- MoFeRh$_{14}$ (space group P4/mmm), Ag substitutional on Rh (site 2 of 5), 1-in-28 replacement: PBEsol+DMFT max. long-lived d moment (PM state) 2.587 μB, maximum short-time (τ = 0) d-shell moment 2.849 μB
- Pu2Rh2In (space group P4/mbm), (100) surface, 11.1 Å film: GGA-PBEsol WF 3.21 eV